We ran transition-state theory on ωB97M-V//r2SCAN+rVV10 on tricarbonyl(2,3-dimethylbutadiene)ruthenium adsorbed on methylated a-SiO2 (SiOCH model) with 2.8 Si-CH3 and 1.4 OH per nm² (1.45 nm² cell, gas at 10 Pa) (remark: not checked against measurements; one patch of a glass that a learned potential made; the slab may have a lower form) and found that its base-10 logarithm of the equilibrium fractional coverage of the intact adsorbate at 250 °C, without reactions is -8.6. When a short-circuited Al(111)/ZrO2(001)/Al(111) capacitor with a polar Pca2_1 film (8 cation planes thick, fcc Al strained to fit the film, abrupt single-domain model, polarization counted from cubic fluorite) is calculated with self-consistent HSE06 on r2SCAN+rVV10 geometries (remark: the same calculation in HSE06 missed its lab check; the electrode is strained by up to 6.5%; a hybrid is unreliable in the metal), the Schottky barrier for electrons ΦBn (P away from the contact) is 1.71 eV, the electron injection barrier at the electrode to which the polarization points is 1.81 eV, the hole Schottky barrier height with polarization pointing away from the interface is 3.80 eV and the p-type Schottky barrier with polarisation pointing towards the interface is 3.70 eV. When the reaction [C6H5N]H* + MoO2Cl2 → [C6H5N]MoO2Cl* + HCl at a full inhibitor layer of aniline (bound by aniline → C6H6N* + ½ H2; 2.6 per nm²) on clean Mo(110) (1.54 nm² cell) is calculated with r2SCAN+rVV10 (remark: not checked against measurements), the saddle-point energy relative to the isolated reactants is 0.45 eV, the ΔE, separated reactants → adsorbed products is -0.53 eV and the reaction energy including product desorption, relative to the separated reactants is 0.08 eV. When a surface Al atom (bonded to 2 F and 2 O, and to Cl of the adsorbate; 0.1 Å below the adsorbate-free surface's top heavy atom) beside intact adsorbed BCl3 on amorphous Al2O3 surface with F at an areal density of 7.2 atoms/nm² (coverage 0.90 per nm²) is calculated with r2SCAN ΔSCF on r2SCAN+rVV10 geometries (remark: its lab check passed, but had no case like this; one small patch, and a learned potential made the glass; the surface is metastable, as it has a lower form; partly dissociated, with a bond stretched by over 18%; its calibration, in a metal, may not carry over; at best metastable, as a reacted form is lower; a bond of the surface opens), the Al 2p3/2 XPS binding energy referred to the vacuum level of the surface before adsorption and calibrated to a single measured peak is 81.32 eV.